When the (100) surface of BaNb2O6 in Pbam (ending in O over O and O, from the bulk band edges) is calculated with DFT (r2SCAN), the electron affinity is 3.39 eV.
We ran DFT (r2SCAN) on a (201)-oriented olivine-type Mg₂GeS₄ surface (S (out of 3 S) termination above half a plane of Mg, MgS, 2 S (out of 3 S) and Ge, from the bulk band edges) and found that its electron affinity is 3.71 eV.
When a (11-1)-oriented CaNiH₃BP₂O₁₀ surface in #15 (O termination above H (out of HO) and BO₂, from the bulk band edges) is calculated with hybrid DFT (HSE06), the electron affinity is 1.61 eV.
When a (100)-oriented CaP₄ surface in #14 (half a plane of Ca termination above P, from the bulk band edges) is calculated with hybrid DFT (HSE06), the electron affinity is 2.49 eV.
We ran DFT (r2SCAN) on a (001)-oriented lanthanum hypophosphite surface in #2 (H₂P termination above O, from the bulk band edges) and found that its electron affinity is 1.37 eV.
We ran hybrid DFT (HSE06) on a (11-1)-oriented CaWF₅ surface in #15 (half a plane of W termination above 2 F, from the bulk band edges) and found that its electron affinity is 1.96 eV.
When a (10-10)-oriented La₃MgAlS₇ surface in #173 (half a plane of Mg termination above S, from the bulk band edges) is calculated with DFT (r2SCAN), the electron affinity is 2.31 eV.
We ran DFT (r2SCAN) on a (111)-oriented SrIrO₄ surface in #15 (O termination above O and O, from the bulk band edges) and found that its electron affinity is 5.13 eV.
We ran hybrid DFT (HSE06) on a (010)-oriented Ba₂YInTe₅ surface in #36 (Te termination above Te, from the bulk band edges) and found that its electron affinity is 4.38 eV.
When the (10-14) surface of AgTi2(PO4)3 in R-3c (ending in O over TiO, from the bulk band edges) is calculated with DFT (r2SCAN), the electron affinity is 4.45 eV.
We ran hybrid DFT (HSE06) on a (001)-oriented titanium oxysulfate surface in #15 (O termination above Ti, from the bulk band edges) and found that its electron affinity is 5.88 eV.
We ran DFT (r2SCAN) on a (10-10)-oriented α-quartz silica surface (Si termination above O, from the bulk band edges) and found that its electron affinity is 3.53 eV. As measured, SiO2 (phase not stated) has an electron affinity of 0.9 eV.
When a (110)-oriented KSbS₂ surface in #15 (K termination above S, from the bulk band edges) is calculated with r²SCAN+rVV10, the electron affinity is 2.16 eV.
When a (010)-oriented SrAgAsO₄ surface in #63 (half a plane of O termination above Ag, from the bulk band edges) is calculated with DFT (r2SCAN), the electron affinity is 4.76 eV.
When the (311) surface of Pb7SnTe8 in Fm-3m (ending in half a plane of Pb over half a plane of Te, PbSn (out of Pb3Sn) and 4 Te, from the bulk band edges) is calculated with r²SCAN+rVV10, the electron affinity is 3.51 eV.
When the (20-21) surface of HgO in P3221 (ending in O over half a plane of Hg and Hg, from the bulk band edges) is calculated with r²SCAN+rVV10, the electron affinity is 4.82 eV.